compound  space group  case  method  remark  log10 of the vacancy concentration per host atom required to trap 50% of the F at 100 °C  log10 of the vacancy concentration per host atom required to trap 50% of the F at 400 °C  log10 of the vacancy concentration per host atom required to trap 50% of the F at 800 °C
hafnium diboride  P6/mmm  fluorine trapped by the boron vacancy  RPBE on rescaled r2SCAN geometries  not checked against measurements  -42.6  -23.8  -15.1